Calculated properties

r2SCAN run on F1 Se1 Y1 [P-6m2] finished: electron mass m* in the basal (ab) plane = 0.34 mₑ, electron effective mass along c = 0.36 mₑ
r2SCAN run on Ir4 Ru1 W5 [P4/mmm] finished: volume-normalized absorption cross section of a small nanosphere in water (400–700 nm) = 8.8 μm²/μm³, volume-normalized absorption cross section of a small nanosphere in water (700–1350 nm) = 4.5 μm²/μm³
r²SCAN+U run on NiMnV2O7 [C2] finished: elastic constant C46 = -3.0 GPa
r2SCAN run on HgBeSe2 [Pna21] finished: electron effective mass m* = 0.16 mₑ